Task: estimate the r2SCAN+D4 result for BeHgZnS₃ [Imm2] (-0.75% (100) biaxial strain).
Answer: volume 19.2 Å³/atom

Q: What does r2SCAN+rVV10 give for TiPdPtTe3Se3 [R3]?
A: The formation energy is -0.55 eV/atom.

Q: What does rVV10 give for CuPbSeTe [Pmn2₁]?
A: The formation energy is -0.19 eV/atom.

Task: estimate the r2SCAN meta-GGA result for Sr₄TeSI₂ [P2/m].
Answer: density 4.568 g/cm³, mean distance to the nearest neighbour 3.131 Å, lattice constant a 7.966 Å, lattice constant b 4.549 Å, lattice constant c 8.093 Å and β of the conventional cell 108.8 °

Task: estimate the rev-vdW-DF2 result for RuRh₂Pt [I4̄m2] (uniaxial [001] strain of +1%).
Answer: density of states within about 0.2 eV of the Fermi level 1.230 states/eV per atom, mean Fermi velocity 4.384 10⁵ m/s, energy relative to the unstrained cell 1.396 meV/atom and uniaxial stress, positive in tension 3.206 GPa

Task: estimate the r2SCAN meta-GGA result for Sr2Y2NaAgSe6 [Amm2].
Answer: electron effective mass 0.61 m_e

Task: estimate the HSE06 hybrid DFT result for MgYZn₄ [Immm].
Answer: calculated band gap 0.00 eV

Q: What does DFT (PBEsol) give for Li₂AgSn [Fm3̄m] (cell parameters taken from Rh₂AgSn)?
A: The density of states within about 0.2 eV of the Fermi level is 0.267 states/eV per atom, the mean Fermi velocity is 11.23 10⁵ m/s, the Drude plasma energy (mean over directions) is 7.496 eV and the resistivity times mean free path, ρλ (mean over directions) is 9.739 10⁻¹⁶ Ω m².

Q: What does HSEsol give for Al₃PAs₂ [I4̄m2] (pressurized to 2 GPa)?
A: The calculated band gap is 1.99 eV.

Task: estimate the r2SCAN meta-GGA result for Ge₃Si₂C [I4̄m2] (pressurized to 5 GPa).
Answer: density of states within about 0.2 eV of the Fermi level 0.023 states/eV per atom

Task: estimate the WC result for NbMoSi₄ [C2/m] (pressurized to 6 GPa).
Answer: density of states within about 0.2 eV of the Fermi level 0.275 states/eV per atom

Q: What does r2SCAN meta-GGA give for Ba₂CN₂Br₂ [C2/m] (-1.5% biaxial strain parallel to (001), zero out-of-plane strain)?
A: The mean distance to the nearest neighbour is 2.243 Å, the shortest distance from Br to its first shell of neighbours is 3.225 Å and the longest distance from Br to its first shell of neighbours is 3.990 Å.

Task: estimate the HISS result for TiPd₂Sb [P4/mmm].
Answer: bulk modulus 165 GPa

Task: estimate the AM05 result for Al2WO6 [P-31m] (-1.2% biaxial strain in the (0001) plane).
Answer: mean electronic relative permittivity 5.267, long-wavelength refractive index (mean over directions) 2.295 and birefringence (extraordinary less ordinary index) 0.224

Task: estimate the DFT-LDA result for AgTlInAlF₆ [F4̄3m].
Answer: volume 14.3 Å³/atom

Task: estimate the r2SCAN meta-GGA result for Hf4CO3 [P4/mmm].
Answer: formation energy -1.96 eV/atom